Calculated properties

Compound & Case & Functional & Remark & Shortest bond from adsorbate Cl to surface Zr [Å] & Shortest bond from adsorbate H to surface Zr [Å] & Shortest bond from adsorbate Si to surface O [Å] & Largest change in Si-Cl bond length on adsorption [Å] & Largest change in Si-H bond length on adsorption [Å] \\
\hline
SiH2Cl2 adsorbed on bare monoclinic ZrO2(001) & coverage 0.93 per nm², intact & r2SCAN+rVV10 & the surface is metastable, as it has a lower form; at best metastable, as a reacted form is lower in r2SCAN+rVV10; a bond of the surface opens & 2.68 & 2.21 & 1.63 & 0.277 & 0.059 \\